Computed values

formula; symmetry; case; method; remark; result
tetragonal Mo2N; I41/amd, #141; tantalum substitutional on molybdenum, chemical potentials bounded by the elemental phases or spontaneous vacancy formation, competing compounds not considered; r²SCAN; "not checked against measurements; the host's order may not be its lowest; the perfect host can distort, which makes this less sure"; "solution energy (Mo-rich, Ta from bulk Ta) -1.53 eV; solution energy (N-rich, Ta from bulk Ta) -1.55 eV"
Rh atom dissolved interstitially in amorphous Cu50Zr50; -; initial guess: largest voids, structure relaxed, mean across sites; RPBE on r2SCAN geometries; "not checked against measurements; a learned potential made the glass"; solution energy (against bulk Rh) -1.09 eV
porous organosilicate glass (SiCOH) with a CH3:Si ratio of 2:3 (Si27C18O45H54 model); -; one H2O molecule, min.-energy site, 1 cell, d(center–nearest atom) = 2.37 Å in pristine glass, min. contact d(H···O) = 2.02 Å; r2SCAN on r2SCAN+rVV10 geometries; "not checked against measurements; the glass is a bond-switching model"; solution energy (from the free gas, negative if bound) -0.36 eV
hexagonal WC; P-6m2, #187; ruthenium substitutional on carbon; r²SCAN; not checked against measurements; solution energy (against bulk Ru and diamond) 7.83 eV
Ti2AlC; P63/mmc; Si on C's site; r²SCAN; not checked against measurements; solution energy (against bulk Si and diamond) 3.82 eV
an extra Cu atom in organosilicate glass (SiCOH) with CH2 as a quarter of its bridges; -; charge -1, Fermi level at mid-gap, mean over cells' lowest sites; r2SCAN+rVV10 on r2SCAN geometries; "not checked against measurements; the glass is a bond-switching model"; "solution energy (against bulk Cu) 3.27 eV; solution energy (against a free Cu atom) -0.86 eV"
hydrogenated amorphous silicon carbon nitride (SiCN:H) with 39 at.% H (model composition Si36N22C28H54); -; one Xe atom, min.-energy site, 1 cell, d(center–nearest atom) = 2.06 Å in pristine glass, min. contact d(Xe···H) = 2.90 Å; r2SCAN+rVV10; "not checked against measurements; the glass is a bond-switching model"; "solution energy (from the free gas, negative if bound) -0.07 eV; zero-point correction to the solution energy 0.01 eV"
Co atom dissolved interstitially in amorphous CaMgSi2O6; -; net charge 0, mean of per-cell minimum-energy sites; r²SCAN; "not checked against measurements; a learned potential made the glass"; "solution energy (against bulk Co) 2.52 eV; solution energy (against a free Co atom) -2.10 eV"